Computed values

At the r²SCAN+U level, Lu6V5SiO24 (I-4m2) (remark: the magnetic order is undecided) shows a net spin moment of 0.03 μB/atom.